First-principles data

- Er7Au2Te2 (space group C2/m): r2SCAN+rVV10 energy of formation -0.97 eV per atom
- Sb2O3 (space group Fd-3m): r2SCANh energy of formation -1.40 eV per atom [lab value: formation enthalpy = -1.4931 eV/atom (cubic, 298 K)]
- Y5AlTe4 (space group I4/m): r2SCAN energy of formation -1.35 eV per atom
- Cu12Al3Si (space group P4/mmm): r2SCAN energy of formation -0.16 eV per atom
- Fe5CoGe6 (space group P2/m): r2SCAN energy of formation 0.01 eV per atom
- Ba3Ti2O7 (space group Fmm2): r2SCAN energy of formation -3.33 eV per atom
- Ti2Cr2C3 (space group R-3m), NSP calculation: r2SCAN energy of formation -0.46 eV per atom
- antiperovskite Mn3NiN (space group Pm-3m): r2SCAN energy of formation -0.36 eV per atom